Simulation summary

According to HSE06 on r2SCAN geometries, the I2 stacking fault on (0001) in AlN in P63mc (repeated every 50 Å) has a calculated narrowing of the energy gap Eg of 0.538 eV, a valence band maximum relative to that of the perfect crystal of 0.051 eV, an E_CBM − E_CBM(perfect crystal) of -0.487 eV and a calculated band gap of the perfect crystal of 5.596 eV.